Simulation summary

[r2SCAN meta-GGA] RuRhAl2 (P4/mmm): EFG V_zz (Ru) = 2.40 ×10²¹ V/m², Ru quadrupolar asymmetry parameter η_Q = 0.00, magnitude of the Ru quadrupole coupling constant = 26.6 MHz, highest-frequency Ru NQR line = 7.99 MHz, EFG V_zz (Rh) = -2.61 ×10²¹ V/m², Rh quadrupolar asymmetry parameter η_Q = 0.00
[r2SCAN meta-GGA] K2Ta3WO12 (R-3m): EFG V_zz (K) = 0.18 ×10²¹ V/m², K quadrupolar asymmetry parameter η_Q = 0.00, magnitude of the K quadrupole coupling constant = 0.263 MHz, highest-frequency K NQR line = 0.131 MHz, EFG V_zz (Ta) = 6.53 ×10²¹ V/m², Ta quadrupolar asymmetry parameter η_Q = 0.16
[r²SCAN+rVV10] CaMg2I6 (C2/m): EFG V_zz (Ca) = -0.57 ×10²¹ V/m², Ca quadrupolar asymmetry parameter η_Q = 0.42, magnitude of the Ca quadrupole coupling constant = 0.559 MHz, highest-frequency Ca NQR line = 0.118 MHz, EFG V_zz (Mg) = 0.097 ×10²¹ V/m², Mg quadrupolar asymmetry parameter η_Q = 0.69
[r2SCAN meta-GGA] Ba2AuIn (P4/mmm): EFG V_zz (Ba) = -1.11 ×10²¹ V/m², Ba quadrupolar asymmetry parameter η_Q = 0.00, magnitude of the Ba quadrupole coupling constant = 6.31 MHz, highest-frequency Ba NQR line = 3.15 MHz, EFG V_zz (In) = -13.2 ×10²¹ V/m², In quadrupolar asymmetry parameter η_Q = 0.00
[r2SCAN meta-GGA] Nb2Zn2Al (Cmmm): EFG V_zz (Nb) = -10.7 ×10²¹ V/m², Nb quadrupolar asymmetry parameter η_Q = 0.40, magnitude of the Nb quadrupole coupling constant = 83.0 MHz, highest-frequency Nb NQR line = 13.7 MHz, EFG V_zz (Zn) = 4.46 ×10²¹ V/m², Zn quadrupolar asymmetry parameter η_Q = 0.42
[r2SCAN meta-GGA] Nb2FeRh5 (Pbam): EFG V_zz (Nb) = -0.83 ×10²¹ V/m², Nb quadrupolar asymmetry parameter η_Q = 0.64, magnitude of the Nb quadrupole coupling constant = 6.39 MHz, highest-frequency Nb NQR line = 1.03 MHz, EFG V_zz (Fe) = 6.94 ×10²¹ V/m², Fe quadrupolar asymmetry parameter η_Q = 0.27
[r²SCAN+rVV10] Cs2SnSb2S6 (P-3): EFG V_zz (Cs) = -4.98 ×10²¹ V/m², Cs quadrupolar asymmetry parameter η_Q = 0.00, magnitude of the Cs quadrupole coupling constant = 0.413 MHz, highest-frequency Cs NQR line = 0.089 MHz, EFG V_zz (Sn) = -1.28 ×10²¹ V/m², Sn quadrupolar asymmetry parameter η_Q = 0.00
[r²SCAN+U] TiMo(PO4)3 (R3c): EFG V_zz (Ti) = 0.73 ×10²¹ V/m², Ti quadrupolar asymmetry parameter η_Q = 0.00, magnitude of the Ti quadrupole coupling constant = 4.35 MHz, highest-frequency Ti NQR line = 0.933 MHz, EFG V_zz (Mo) = -16.2 ×10²¹ V/m², Mo quadrupolar asymmetry parameter η_Q = 0.00